Calculated properties

Crystal	Case	Theory	Remark	Result
ZrO$_2$:Y (6.25 cat%) in the monoclinic P21/c phase with compensating V_O on 1.56% of sites	epitaxially strained to the (111) plane of the polar phase at +2% biaxial strain, in its own lowest-energy orientation, single Zr$_{30}$Y$_2$O$_{63}$ SQS	r2SCAN+rVV10	-	mean atomic charge of Y from Bader analysis 2.24 e; mean atomic charge of Zr from Bader analysis 2.67 e; mean atomic charge of O from Bader analysis -1.34 e
P42/nmc-phase HfO$_2$ whose cation sites are 6.25% Y and whose O sites are 1.56% vacant, the vacancies compensating the dopant	epitaxially strained to the (111) plane of the polar phase at -3% biaxial strain, in its own lowest-energy orientation, single Hf$_{30}$Y$_2$O$_{63}$ SQS	r2SCAN+rVV10	the tetragonal cell is distorted, and is tetragonal only on average	mean atomic charge of Y from Bader analysis 2.26 e; mean atomic charge of Hf from Bader analysis 2.72 e; mean atomic charge of O from Bader analysis -1.37 e
Y,F-codoped polar orthorhombic HfO$_2$ (Pca2₁) with Y on 6.25% of cation sites and F on 3.12% of anion sites	fully relaxed, single Hf$_{30}$Y$_2$O$_{62}$F$_2$ SQS	r2SCAN+rVV10	-	mean atomic charge of Y from Bader analysis 2.26 e; mean atomic charge of Hf from Bader analysis 2.73 e; mean atomic charge of O from Bader analysis -1.37 e; mean atomic charge of F from Bader analysis -0.82 e
Pca2_1 Hf$_{0.5}$Zr$_{0.5}$O$_2$:(Y,Ce) with 12.5% Y and 6.25% Ce on the cation sublattice and 3.12% charge-compensating V_O on the O sublattice	fully relaxed, single Hf$_{13}$Zr$_{13}$Y$_4$Ce$_2$O$_{62}$ SQS	r2SCAN+rVV10	the polar phase is strongly distorted; a more distorted form of the stress-free polar phase is lower	mean atomic charge of Y from Bader analysis 2.26 e; mean atomic charge of Hf from Bader analysis 2.72 e; mean atomic charge of Zr from Bader analysis 2.68 e; mean atomic charge of Ce from Bader analysis 2.41 e; mean atomic charge of O from Bader analysis -1.36 e